Simulation summary

* bare Ru(0001), N atom (in C8H24N4Ta; bonded to 2 C and Ta, and to Ru of the surface; N-C 1.46 to 1.47 Å, N-Ta 2.08 Å, N-surface Ru 2.25 Å) of reacted Ta(NMe2)5 (split into C8H24N4Ta (on Ru) and C2H6N (on Ru)), coverage 0.99 per nm²: RPBE ΔSCF on r²SCAN+rVV10 geometries (remark: not checked against measurements; other products may be lower) N 1s XPS chemical shift vs. the mean for inequivalent N atoms bonded to 2 C and Ta in gas-phase Ta[N(CH3)2]5 (adsorbate-free surface work function added) 1.01 eV
* zircon-type HfSiO4, Al_Si defect, charge 0, spin 1/2, about Cs symmetry, nucleus: Si with 4 O at 1.62 to 1.63 Å, 3.29 Å from the atom with the most spin: PBEsol on HSE06 geometries (remark: a lower, rearranged state exists; the isotropic part lacks core polarization) ²⁹Si a_iso 3.12 MHz, axial spin-dipolar term b of the ²⁹Si A-tensor (A∥ = a_iso + 2b) -0.20 MHz
* amorphous In-Zn oxide (In:Zn = 1:1), Zn atom (bonded to 4 O at 1.95 to 2.04 Å), defect-free, quenched sample 3: DFT-r2SCAN (remark: such values missed their lab check; a learned potential made the glass) nuclear quadrupole coupling constant C_Q of ⁶⁷Zn 16.8 MHz, electric field gradient asymmetry parameter 0.86
* 2H-MoSe2 (P63/mmc) with 6.25% of the Se atoms replaced by As (2.0×10²¹ cm⁻³), bulk layered host at its undoped r2SCAN+rVV10 lattice constants, regularly spaced neutral dopants, without spin-orbit effects: r²SCAN on r²SCAN+rVV10 geometries (remark: the same calculation in HSE06 missed its lab check) conductivity effective mass along c for the undoped host with rigid bands at the same hole concentration 1.53 m_0, rigid-band in-plane (⊥ c) optical effective mass of the undoped host at the same hole density 0.905 m_0